First-principles data

Formula & Case & Theory & Remark & log10 of the reaction rate per bond in 1/s from the Eyring equation at 80 °C with 1 M etchant \\
\hline
the aqueous cleavage of the Al-N bond of Al(OH)2(H2O)-NHAl(OH)2(H2O) (a cluster model of AlN) by NH2OH (by its O) & 3 further explicit waters, etchant at 1 mol/L, a path on which the metal first binds the new group & r2SCAN-D4/SMD//B3LYP-D4 & this method missed its lab check; the change with temperature is unreliable; the metal has fewer neighbors than in many solids, so may react far more easily than its film; the metal may hold too few waters; ωB97M-V's barriers on metals are below measured ones; forms with a further bridge, which can be much lower, were left out & 3.7 \\